compound, space group, case, method, magnetic moment [μ_B/atom]
Mg2VI6, C2/m, "two-dimensional structure, layer count 2", r²SCAN+rVV10, 0.33
TiRh2Fe, C2/m, -, BLYP, 0.60
BaIr, R-3m, -, HSE06 hybrid DFT, 0.40
(100)-oriented GdPd2Si surface, Pnma, 11.0 Å thick layer, r2SCAN meta-GGA, 1.85
Mn2Fe4PdPtCo4, C2/m, -, r2SCAN meta-GGA, 2.37
MnAuCuAl, F-43m, -, PBEsol+SOC, 0.91
FeCo5, Cmmm, "(010) surface, 10.5 Å film", DFT (PBEsol), 1.81
RuPdPtO6, P312, -, HLE17, 0.22
MnPd4Cu2Ni2, Imm2, -, DFT (PBEsol), 0.58
CsTiSe2, C2/c, -, DFT (PBEsol), 0.25
(100)-oriented ZrMoO4 surface, Cmmm, 6.7 Å thick layer, r2SCAN meta-GGA, 0.33
ErTlSe2, R-3m, -, EV93, 0.71